Simulation summary

ordered Ba$_{2.5}$Sr$_{0.5}$Pd$_{2}$ (C2/m) / r²SCAN / shortest Ba–Pd distance: 3.08 angstrom / shortest Sr–Pd distance: 3.22 angstrom
La$_{6}$Sn$_{2}$AsSe$_{3}$ (C2/m) / r2SCAN+rVV10 / shortest La–As distance: 3.09 angstrom / shortest La–Se distance: 3.10 angstrom / shortest La–Sn distance: 3.14 angstrom
Sr$_{2}$CuF$_{8}$ (C2/m) / r²SCAN / shortest Cu–F distance: 1.77 angstrom / d$_{NN}$(F–F): 1.94 angstrom / shortest Sr–F distance: 2.45 angstrom
Zr2MnNi3 (P63/mmc) / r²SCAN / d$_{NN}$(Ni–Ni): 2.46 angstrom / shortest Mn–Ni distance: 2.48 angstrom / shortest Zr–Ni distance: 2.87 angstrom